Task: estimate the r2SCAN+rVV10 result for monoclinic Np2PaCs3Se6 (C2/m).
Answer: Pa-6d N(E_F) per eV per Pa atom 0.42, Pa-5f N(E_F) per eV per Pa atom 2.36, Np-6d N(E_F) per eV per Np atom 0.79, Np-5f N(E_F) per eV per Np atom 0.17 and Se-4p N(E_F) per eV per Se atom 0.045

Q: What does r2SCAN+U give for tetragonal MoCrSiO6 (P42nm)?
A: The net magnetic moment μ is 0.0 μ_B/atom.